| compound | case | method | remark | activation barrier (from the adsorbed state) [eV] | transition-state energy (relative to the separated reactants) [eV] | reverse barrier (from the adsorbed products) [eV] | overall barrier (largest rise from any state to a later one, desorption included) [eV] |
|---|---|---|---|---|---|---|---|
| H-covered GaN(0001)-2×2 with N adatoms | reaction Al(CH3)3(g) + H* → Al(CH3)2* + CH4(g) (exchange with a surface group; the molecule's C atom bonds to the surface group's H atom, and the rest of the molecule stays on the surface) at a surface N adatom, 1.05 nm² cell | r²SCAN+rVV10 | not checked against measurements; a lower path may exist | 0.94 | -0.10 | 1.45 | 0.94 |